Li4NF (space group I41/a); PET-MAD-S 1.6 (machine-learned potential); elastic modulus C11: 100.0 GPa; elastic modulus C12: 43.06 GPa; elastic modulus C13: 22.15 GPa; elastic modulus C33: 123.5 GPa; elastic modulus C44: 34.48 GPa
CrSeTe (space group No. 156), 2D sheet, 2-layer stack; PBEsol (remark: doubtful); vacuum work function: 5.0 eV
HfTaSi (space group Pnma), (010) surface, 7.2 Å film; PBEsol; mean distance to the closest neighbouring atom: 2.616 Å; z_max − z_min of the slab's atomic positions: 5.418 Å; closest atom–atom distance: 2.578 Å
WMoO6 (space group P4mm), N substituting for O (next to 1 W), 16.7% N; PBEsol (remark: doubtful); lattice constant c: 3.986 Å; mean dopant–nearest-neighbour distance: 1.803 Å
CoNiSi4 (space group P4/nmm), (100) surface, 7.5 Å film; PBE; near-Fermi-level density of states (DOS, window half-width ≈ 0.2 eV): 0.408 states/eV per atom
SnSi3C4 (space group No. 215), Sn-site Ga, 1 out of 8; r2SCAN; largest single-site spin moment (m_max): 0.053 μB
TiZrSn2S8 (space group No. 12); SCAN; reciprocal of the direction-averaged inverse hole effective mass: 0.353 m₀
alpha-cristobalite AlPO4; MACE-MPA-0 (machine-learned potential); B_0: 15 GPa [experimental value: AlPO4 (berlinite, P3121): bulk modulus 29.3 GPa (single crystal, 298 K, adiabatic)]